monoclinic hafnium oxide, H interstitial defect neighboring Ta at the Hf position, charge -1, spin 1/2, about C1 symmetry, nucleus: O with 3 Hf at 2.08 to 2.24 Å, 1 H at 2.16 Å and 1 Ta at 2.17 Å, 2.17 Å from the atom with the most spin | HSE | ¹⁷O A-tensor eigenvalue of smallest magnitude -3.26 MHz | ¹⁷O A-tensor eigenvalue of intermediate magnitude 5.60 MHz | largest-magnitude principal value of the ¹⁷O hyperfine tensor 7.37 MHz | A_iso^core(¹⁷O) 1.12 MHz
monoclinic zirconia, Ta at the Zr position, charge 0, spin 1/2, about C1 symmetry, nucleus: O with 1 Ta at 2.12 Å and 3 Zr at 2.16 to 2.27 Å, 2.12 Å from the atom with the most spin | HSE | ¹⁷O A-tensor eigenvalue of smallest magnitude 3.92 MHz | ¹⁷O A-tensor eigenvalue of intermediate magnitude -4.77 MHz | largest-magnitude principal value of the ¹⁷O hyperfine tensor 5.18 MHz | A_iso^core(¹⁷O) 0.94 MHz